First-principles data

Within r2SCAN, a Ca2ZrO4(111) slab [#55] (outermost layer 2 O, subsurface CaO) is found to have a calculated electronic band gap of the surface of 3.64 eV.

The (010) surface of La2SnO2S3 [Pnma] (ending in half a plane of SnS over S) was studied in r2SCAN, where its calculated electronic band gap of the surface equals 1.71 eV.

an Ag2HgSiSe2S2(100) slab [#5] (outermost layer a half layer of Ag, subsurface Se) was studied in r2SCAN, where its calculated electronic band gap of the surface equals 0.65 eV.

Within r2SCAN+U, a LuWO4(11-1) slab [#13] (outermost layer O, subsurface 2 O) is found to have a calculated electronic band gap of the surface of 1.54 eV.

Within r2SCAN, the (001) surface of Sb2O(SO4)2 [P41212] (ending in O over SbO) is found to have a calculated electronic band gap of the surface of 4.78 eV.

Within r2SCAN+rVV10, a BaMg2Se3(010) slab [#71] (outermost layer BaMg2Se3, subsurface BaMg2Se3) is found to have a calculated electronic band gap of the surface of 1.78 eV.

a Sr3Sc2O6(103) slab [#139] (outermost layer Sr, subsurface 2 O) was studied in r2SCAN, where its calculated electronic band gap of the surface equals 1.87 eV.

Within r2SCAN+rVV10, a BaCaMnTe3(130) slab [#63] (outermost layer Mn, subsurface Ba) is found to have a calculated electronic band gap of the surface of 1.58 eV.

Within r2SCAN+rVV10, a HgCdTe2(11-20) slab [#156] (outermost layer HgCdTe2, subsurface HgCdTe2) is found to have a calculated electronic band gap of the surface of 0.21 eV.

a Ni2TiO4(110) slab [#227] (outermost layer a half layer of NiO2, subsurface NiTiO2) was studied in r2SCAN+U, where its calculated electronic band gap of the surface equals 2.29 eV.

a Cs4MnAs2S8(001) slab [#2] (outermost layer Cs, subsurface 2 S) was studied in r2SCAN+rVV10, where its calculated electronic band gap of the surface equals 1.83 eV.

a BaTeO4(001) slab [#14] (outermost layer O, subsurface Ba) was studied in r2SCAN, where its calculated electronic band gap of the surface equals 3.10 eV.

Within r2SCAN+rVV10, the (001) surface of ThTe2I2 [C2/m] (ending in Te over 2 I) is found to have a calculated electronic band gap of the surface of 0.99 eV.

Within r2SCAN+U, a SrCoRuO6(11-22) slab [#149] (outermost layer a half layer of O, subsurface O, a half layer of O and SrCoRu) is found to have a calculated electronic band gap of the surface of 0.17 eV.

a Gd3CuO6(01-1) slab [#2] (outermost layer a half layer of CuO2, subsurface GdO) was studied in r2SCAN, where its calculated electronic band gap of the surface equals 0.80 eV.

a Ba4CoNbO8(111) slab [#65] (outermost layer O, subsurface 2 Ba) was studied in r2SCAN+U, where its calculated electronic band gap of the surface equals 1.77 eV.